Computed values

| formula | symmetry | case | theory | mean nearest-neighbour distance [Å] | average distance from the Ag site to its 7 nearest neighbors [Å] |
|---|---|---|---|---|---|
| Ag2Ta4O11 | R-3c | on the lattice of Na2Ta4O11 | r2SCAN | 2.046 | 2.640 |